Formula & Symmetry & Case & Theory & Remark & Result \\
\hline
AlVC$_{2}$ & P3m1 & [0001] axis strained uniaxially by -2% & PET-OMat-S (machine-learned potential) & - & energy difference ΔE with respect to the unstrained lattice 3.195 meV atom⁻¹; stress along the uniaxial loading direction (positive for tension) -4.765 GPa \\
GeSi3O8 & P3 & -4.5% uniaxial strain along [1-100], other dimensions held & PBE & - & energy difference ΔE with respect to the unstrained lattice 2.942 meV atom⁻¹; stress along the uniaxial loading direction (positive for tension) -2.882 GPa \\
Ag$_{2}$AsO$_{3}$F & C2/c & uniaxial strain ∥ [100]: -4.5%, transverse dimensions constant & SevenNet-0 (machine-learned potential) & - & energy difference ΔE with respect to the unstrained lattice 6.007 meV atom⁻¹; stress along the uniaxial loading direction (positive for tension) -2.876 GPa \\
GeBi$_{2}$S$_{2}$Te$_{2}$ & - & 2D sheet, strained +1% along both in-plane axes & PBEsol & - & energy difference ΔE with respect to the unstrained lattice 1.575 meV atom⁻¹; mean in-plane 2D stress (positive = tensile) 1.191 N/m \\
CaCu$_{2}$O$_{2}$ & I4$_{1}$/amd & applied [110]–[001] shear of +1.5% & PBE & - & energy difference ΔE with respect to the unstrained lattice 0.029 meV atom⁻¹ \\
TiMoTe$_{4}$ & P$\bar{3}$m1 & -3% equibiaxial strain in (0001), other strain components zero & rev-vdW-DF2 & doubtful & energy difference ΔE with respect to the unstrained lattice 18.93 meV atom⁻¹ \\
ZrTiSi$_{2}$ & P2$_{1}$/m & +3% equibiaxial strain in (100), other strain components zero & SevenNet-0 (machine-learned potential) & - & energy difference ΔE with respect to the unstrained lattice 27.53 meV atom⁻¹; average in-plane stress (σ$_{xx}$ + σ$_{yy}$)/2 (tensile > 0) 8.340 GPa \\
Cs$_{6}$OCl$_{4}$ & R$\bar{3}$c & [11$\bar{2}$0] axis strained uniaxially by +0.8% & PBEsol & - & energy difference ΔE with respect to the unstrained lattice 0.123 meV atom⁻¹; stress along the uniaxial loading direction (positive for tension) 0.133 GPa \\
ReSb4 & P-1 & -0.5% biaxial strain in the (100) plane & PET-OMat-S (machine-learned potential) & - & energy difference ΔE with respect to the unstrained lattice 0.647 meV atom⁻¹; average in-plane stress (σ$_{xx}$ + σ$_{yy}$)/2 (tensile > 0) -0.744 GPa \\
cubic CsPbF3 & Pm-3m & -0.75% biaxial strain in the (001) plane & PBE+D3(BJ) & - & energy difference ΔE with respect to the unstrained lattice 1.086 meV atom⁻¹; average in-plane stress (σ$_{xx}$ + σ$_{yy}$)/2 (tensile > 0) -0.755 GPa \\
InGaN$_{2}$ & Pmn2$_{1}$ & (001)-plane biaxial strain: +1% & GFN1-xTB (tight binding) & - & energy difference ΔE with respect to the unstrained lattice 1.616 meV atom⁻¹; average in-plane stress (σ$_{xx}$ + σ$_{yy}$)/2 (tensile > 0) 1.696 GPa \\
Sn$_{2}$Si$_{3}$C$_{5}$ & R3m & (10$\bar{1}$0)-plane biaxial strain: +2% & MACE-MPA-0 (machine-learned potential) & - & energy difference ΔE with respect to the unstrained lattice 11.04 meV atom⁻¹; average in-plane stress (σ$_{xx}$ + σ$_{yy}$)/2 (tensile > 0) 6.701 GPa \\
GaInPSb & R3m & [0001] axis strained uniaxially by +0.8% & LAK & - & energy difference ΔE with respect to the unstrained lattice 0.607 meV atom⁻¹; stress along the uniaxial loading direction (positive for tension) 0.831 GPa \\
MnNiP & P-62m & +3% biaxial strain in the (0001) plane & SevenNet-l3i5 (machine-learned potential) & - & energy difference ΔE with respect to the unstrained lattice 13.30 meV atom⁻¹; average in-plane stress (σ$_{xx}$ + σ$_{yy}$)/2 (tensile > 0) 5.327 GPa \\
SnSiGe2 & P63mc & +0.8% biaxial strain in the (0001) plane & GFN1-xTB (tight binding) & - & energy difference ΔE with respect to the unstrained lattice 1.127 meV atom⁻¹; average in-plane stress (σ$_{xx}$ + σ$_{yy}$)/2 (tensile > 0) 0.874 GPa \\
LuF3 & P-3m1 & -2.4% uniaxial strain along [0001] & PBE & - & energy difference ΔE with respect to the unstrained lattice 8.712 meV atom⁻¹; stress along the uniaxial loading direction (positive for tension) -8.155 GPa \\
KGaSe$_{2}$ & I$\bar{4}$2d & (001)-plane biaxial strain: +2.4% & r2SCAN & - & energy difference ΔE with respect to the unstrained lattice 5.829 meV atom⁻¹; average in-plane stress (σ$_{xx}$ + σ$_{yy}$)/2 (tensile > 0) 1.372 GPa \\
LuScSi$_{2}$O$_{7}$ & C2 & applied [010]–[001] shear of +1.8% & PBEsol & - & energy difference ΔE with respect to the unstrained lattice 0.881 meV atom⁻¹; τ 1.313 GPa \\
InAlO$_{3}$ & R3c & (0001)-plane biaxial strain: -1% & MACE-MPA-0 (machine-learned potential) & - & energy difference ΔE with respect to the unstrained lattice 2.955 meV atom⁻¹; average in-plane stress (σ$_{xx}$ + σ$_{yy}$)/2 (tensile > 0) -4.497 GPa \\
ZnTe & P63mc & +1.5% uniaxial strain along [11-20] & Stillinger-Weber (force field) & - & energy difference ΔE with respect to the unstrained lattice 1.138 meV atom⁻¹; stress along the uniaxial loading direction (positive for tension) 0.891 GPa \\
Ni$_{3}$Cu$_{2}$Al$_{5}$ & P4/mmm & uniaxial strain ∥ [110]: +3%, transverse dimensions constant & PBE & - & energy difference ΔE with respect to the unstrained lattice 8.337 meV atom⁻¹; stress along the uniaxial loading direction (positive for tension) 6.950 GPa \\
Ti$_{8}$Si$_{5}$Ge$_{3}$ & C2/m & -3% equibiaxial strain in (100), other strain components zero & PBE & - & energy difference ΔE with respect to the unstrained lattice 30.03 meV atom⁻¹; average in-plane stress (σ$_{xx}$ + σ$_{yy}$)/2 (tensile > 0) -11.31 GPa \\
rock salt ErSb & Fm$\bar{3}$m & (111)-plane biaxial strain: +2% & SevenNet-l3i5 (machine-learned potential) & - & energy difference ΔE with respect to the unstrained lattice 5.218 meV atom⁻¹; average in-plane stress (σ$_{xx}$ + σ$_{yy}$)/2 (tensile > 0) 1.446 GPa \\
h-BN & P63/mmc & -1.5% uniaxial strain along [1-100] & r2SCAN+rVV10 & - & energy difference ΔE with respect to the unstrained lattice 5.705 meV atom⁻¹; stress along the uniaxial loading direction (positive for tension) -13.55 GPa \\